DFT results

Calculations on the reaction Sn-O-H* + ZnEt2 → Sn-O-ZnEt* + C2H6 (next cycle's ligand exchange; following O-H* + SnCl4 → O-SnCl3* + HCl and then O-SnCl3* + H2O → O-SnCl2(OH)* + HCl and then O-SnCl2(OH)* + H2O → O-SnCl(OH)2* + HCl and then O-SnCl(OH)2* + H2O → O-Sn(OH)3* + HCl; the grafted Sn is bonded to one O and one OH of the surface) on (101) face of α-cristobalite (SiO2) bearing 4.9 single silanols (≡Si–OH) per square nanometre (slab area 1.63 nm² per cell) with transition-state theory on HSE06-D3(BJ)//r²SCAN+rVV10 (remark: r2SCAN+rVV10 missed its lab check on barriers; the starting surface has a lower form) yield a common logarithm of the rate coefficient in s⁻¹ for reaction from the adsorbed state at T = 300 °C of 6.9 and a common logarithm of the rate coefficient in s⁻¹ for reaction from the adsorbed state at T = 400 °C of 7.8.

With transition-state theory on rev-vdW-DF2//r²SCAN+rVV10, we obtain for the reaction N-H* + Ti(OEt)4 → N-Ti(OEt)3* + EtOH (first ligand exchange) on β-Si3N4(0001) with 6.0 NH2 and 6.0 NH per nm² (1.50 nm² cell) (remark: r2SCAN+rVV10 missed its lab check on barriers; the products lie above the transition state) a common logarithm of the rate coefficient in s⁻¹ for reaction from the adsorbed state at T = 100 °C of 5.9, a common logarithm of the rate coefficient in s⁻¹ for reaction from the adsorbed state at T = 200 °C of 7.4, a common logarithm of the rate coefficient in s⁻¹ for reaction from the adsorbed state at T = 300 °C of 8.4 and a common logarithm of the rate coefficient in s⁻¹ for reaction from the adsorbed state at T = 400 °C of 9.0.

Calculations on the reaction F* + H* → HF(g) (recombinative desorption) at the two atoms of one dimer (Ge-F and Ge-H) on otherwise H-covered Ge(001)-2×1 (2.56 nm² cell) with transition-state theory on RPBE//r²SCAN+rVV10 (remark: r2SCAN+rVV10 missed its lab check on barriers) yield a decadic logarithm of the kinetic constant for passing over the barrier, k in s⁻¹, at 300 °C of -0.5, a decadic logarithm of the kinetic constant for passing over the barrier, k in s⁻¹, at 400 °C of 1.5 and a decadic logarithm of the kinetic constant for passing over the barrier, k in s⁻¹, at 500 °C of 3.0.

With transition-state theory on r²SCAN+rVV10, we obtain for the reaction GeH3SiH3(g) → GeH2SiH3* + H* (dissociative adsorption) at the two atoms of one dimer (bare Si and bare Si) on silicon (001)-2x1 passivated with chlorine except at the sites involved (slab area 2.36 nm² per cell) (remark: this method missed its lab check on barriers) a common logarithm of the rate coefficient in s⁻¹ for reaction from the adsorbed state at T = 800 °C of 10.9 and a common logarithm of the rate coefficient in s⁻¹ for reaction from the adsorbed state at T = 1000 °C of 11.1.